intermetallic AgCuSn in I4/mmm / PBEsol / ΔEf: 0.01 eV atom⁻¹
BiSbTe3 in R3m, sheet, 2 layers / HSE06@PBE / computed band gap: 0.69 eV
rock-salt BaTe(110) surface in Fm-3m, 12.5 Å thick layer / revPBE+D3(BJ) / ionization potential (IP): 3.76 eV [experiment: BaTe (cubic, Fm-3m): ionisation energy = 4.8 eV (298 K, photoelectric threshold)]
ZnCdSi2Bi4 in I-4 / PW91 / near-Fermi-level density of states (DOS, window half-width ≈ 0.4 eV): 0.110 states/eV per atom